Within PET-MAD-S 1.6 (machine-learned potential), the (100) surface of Pt2GeSi [Pmma] (7.5 Å film) is found to have a surface energy of 0.64 J/m2.

Within PBEsol, the (100) surface of PtNi₃Al₄ [No. 65] (5.8 Å film) is found to have a surface energy of 2.30 J/m2.